Computed values

[HSE] Ba8SiGeBr8 (P-1): Ge–neighbour distance averaged over the 6 closest atoms = 3.247 Å
[rev-vdW-DF2] Zr3GeS2Se6 (P1): Ge–neighbour distance averaged over the 6 closest atoms = 2.602 Å
[r²SCAN] PtPdNi2Si2Ge2 (Pm): Ge–neighbour distance averaged over the 6 closest atoms = 2.471 Å, Si–neighbour distance averaged over the 6 closest atoms = 2.463 Å
[GGA-PBEsol] Sn4Pb3GeSe2Te6 (Pm): Ge–neighbour distance averaged over the 6 closest atoms = 2.966 Å, Pb–neighbour distance averaged over the 6 closest atoms = 3.182 Å
[HSE] SnMg4GeO8 (Cm): Ge–neighbour distance averaged over the 6 closest atoms = 1.932 Å, Sn–neighbour distance averaged over the 6 closest atoms = 2.060 Å
[rev-vdW-DF2] Pb3GeSe6 (Pm): Ge–neighbour distance averaged over the 6 closest atoms = 2.724 Å, Pb–neighbour distance averaged over the 6 closest atoms = 3.077 Å
[HSE] Mg2Ge3O8 (C2/m): Ge–neighbour distance averaged over the 6 closest atoms = 1.899 Å